C in place of Si close to the boundary between the SiO2 film and the 4H-SiC(11-20) substrate, at a depth of 6.8 Å in the 4H-SiC from interface 1, site bound to 4 C
functional: TASK
remark: one site in one model; shallow levels aren't counted
stable charge across the gap of 4H-SiC: 0.00 e